{"compound": "In/F co-doped SrHfO3 perovskite (1 In replacing Hf and 1 F replacing O per 8 f.u.)", "system": "most favorable arrangement found, cell and ions relaxed, space group P1, pseudo-cubic axes with a ≤ b ≤ c, monodomain fixed-strain response at 0 K", "method": "LDA", "remark": "the same calculation in r2SCAN+rVV10 missed its lab check", "smallest principal component of the static permittivity tensor": 22.1, "middle eigenvalue of ε_static": 24.6, "static dielectric constant κ along the highest-permittivity principal axis": 27.1}